First-principles data

1. Cu₄Si₅S₈ (No. 119), element: Si: r2SCAN-L average ²⁹Si isotropic magnetic shielding 325 ppm, site-to-site variation in ²⁹Si isotropic magnetic shielding 74 ppm
2. RbCu₂SiS₂F₃ (No. 81), element: Si: DFT (PBEsol) (remark: with PBEsol standing in) average ²⁹Si isotropic magnetic shielding 358 ppm